Calculated properties

Task: estimate the MACE-MPA-0 (machine-learned potential) result for S1 Se3 Sn1 Ti1 (Pm, no. 6) (remark: doubtful: it includes the strain energy of another functional's geometry).
Answer: energy of formation -0.72 eV/atom

Q: What does hybrid DFT (HSE06) give for a (1 1 0) slab of Sn1 Ti2 V1 (P4/mmm, no. 123) (thickness t = 4.7 Å) (remark: doubtful)?
A: The work function is 4.41 eV.

Task: estimate the EV93 result for the (010) surface of Cr5Fe3 (Cmmm) (3.9 Å film) (remark: doubtful: the cells may be in different spin or electronic states, so their differences needn't come from the stated change).
Answer: net moment 0.96 μB/atom

Q: What does rSCAN give for lithium on the hafnium site (LiHf) in B1 HfN (x_Li = 25%)?
A: The density of states within about 0.4 eV of the Fermi level is 0.114 states/eV per atom.